First-principles data

compound	space group	method	E<sub>form</sub> [eV atom⁻¹]
Zn<sub>2</sub>AuMg<sub>3</sub>Y<sub>3</sub>	P-62m	r²SCAN	-0.46